Computed values

With LAK on r2SCAN geometries, we obtain for an O atom (bonded to 2 In and 1 Ga; 2.91 Å from the defect) at an O vacancy (charge 0; the missing O was bonded to 1 In, 1 Ga and 2 Zn; nearest metals Ga at 1.5 Å, Zn at 1.5 Å, In at 2.2 Å, Zn at 2.5 Å and Zn at 3.6 Å) in a-InGaZnO4 obtained at a quenching rate of 3 K ps⁻¹ (remark: such values missed their lab check; a learned potential made the glass) a quadrupole coupling C_Q of ¹⁷O of 2.84 MHz.